First-principles data

Crystal  Space group  System  Functional  Remark  ΔEf [eV per atom]
Pb5Se4Te  R3m  -  r2SCAN  -  -0.5
HfZrAl  P63/mmc  -  HSE06  -  -0.3
Ta4ReWTiMn  Pmm2, no. 25  -  r2SCAN  -  -0.2
VSn2PtS8  P2/m, no. 10  -  r2SCAN+rVV10  -  -0.6
HfZr2TiN4  C2, no. 5  -  PBEsol  -  -1.9
Ta3PdPt2  P4/mmm  -  HSE06  -  -0.6
MoIr2Co  Cmcm, no. 63  -  MACE-MPA-0 (machine-learned potential)  -  -0.2
MgHf2N  R-3m, no. 166  input structure in space group R-3m  MACE-MPA-0 (machine-learned potential)  -  -0.9
Pd5Cu3  P4/mmm, no. 123  -  r2SCAN+SOC  -  -0.1
Nb2MoO8  C2/m, no. 12  -  PBEsol  -  -2.5
ordered WS0.5Se1.5  Pmm2, no. 25  -  r2SCAN+rVV10  -  -0.7
InMn2Rh3  P4/mmm, no. 123  -  r2SCAN  -  -0.5
Ti3MoC4  I4/mmm  -  PET-OMAD-S (machine-learned potential)  -  -0.8
CsNbCl3  P63/mmc  -  rSCAN  doubtful: it includes the strain energy of another functional's geometry  -1.6
rhombohedral Lu6UO12  -  -  N12  doubtful: it includes the strain energy of another functional's geometry  -3.5
Hf2ZrSe3Te3  P3m1  -  HSE06+D3(BJ)  doubtful: it includes the strain energy of another functional's geometry  -1.3
HfZrVS6  R3, no. 146  -  SCAN+rVV10  doubtful: it includes the strain energy of another functional's geometry  -1.5
Hf2Se3  C2/m  -  mBEEF  -  -1.3
Ga5N2AsSb2  I-4m2  -  r2SCAN  -  0.0
Pt8Cu  I4/mmm, no. 139  -  HSE06  -  -0.1
Ba4AgAu2Bi  R3m, no. 160  R3m ordered phase, 75% dissimilar pairs  PBEsol  -  -0.6
Li3ScAs2  P-3m1, no. 164  -  r2SCAN  -  -1.1
La2Pt3Zn3  Amm2  -  optB88-vdW  -  -0.8
Pt4GeTe5  R-3m, no. 166  -  HSE06  -  -0.2
ZrCr3Al2C2  P3m1, no. 156  -  LDA  -  -0.3
Ga5Sb3Se3  Pmm2, no. 25  -  r2SCAN  -  -0.4
Y2Pt3PdGa2  P3m1, no. 156  -  MS-B86bl  doubtful: it includes the strain energy of another functional's geometry  -1.1
UPdSb2  P4/nmm, no. 129  -  BLYP  doubtful: it includes the strain energy of another functional's geometry  -0.3
SrCoS2  P4/nmm, no. 129  -  r2SCAN  doubtful: the cells may be in different spin or electronic states, so their differences needn't come from the stated change  -1.3
MoFeIrSn  R3m  -  PET-OMat-S (machine-learned potential)  -  0.1
chalcopyrite CuBSe2  I-42d, no. 122  -  RPA@r2SCAN  -  -0.3
Lu3Cu3SeS5  P31m, no. 157  -  PET-OMat-S (machine-learned potential)  -  -1.3